Formula & System & Theory & Remark & Result \\
\hline
paratellurite (TeO2) & Pd_i, atoms exchanged with reservoirs of the pure elements & HSE06 hybrid DFT & a lower state may be missing; a hybrid suits this metal reservoir poorly; not checked against measurements & midgap formation energy 2.31 eV; q minimizing the formation energy E_f(q) at E_F = E_g/2 above the VBM 1 e; defect formation energy at the valence band maximum (q = +4) -1.98 eV; defect formation energy at the valence band maximum (q = +2) -1.61 eV; defect formation energy at the valence band maximum (q = +1) 0.21 eV; defect formation energy at the valence band maximum (q = 0) 2.38 eV \\
gaseous SiF3(OH) & name: trifluoro(hydroxy)silane & binary-encounter-Bethe (BEB) theory on G0W0 levels//ωB97X-D3(BJ) & not checked against measurements & E(σ_max) for electron-impact ionization 111 eV \\
(111) CaF2 & reaction Ca(Me2amd)2* → Ca vacancy + Ca(Me2amd)2(g) (Me2amd = N,N'-dimethylacetamidinate) at a top Ca atom (originally bonded to 7 F), 1.52 nm² supercell & HSE06-D3(BJ)//r2SCAN+rVV10 & not checked against measurements; a state may be metastable & etch product desorption energy 4.77 eV \\
aqueous reaction of water with the Ta2O5 model cluster TaO(OH)2-OTaO(OH)2 that breaks the Ta–O bond & 1 extra explicit H2O, pure water with no added etchant, hydrolytic mechanism & LC-ωPBE-D3(BJ)/SMD//B3LYP-D4 & this method missed its lab check; includes the metal's uptake of water; the metal may hold too few waters; forms with a further bridge, which can be much lower, were left out & Gibbs free energy of association of the separated reactants into the reactant complex at 25 °C -39.2 kJ mol⁻¹; product-complex free energy at 25 °C, referenced to the free reactants 18.8 kJ mol⁻¹ \\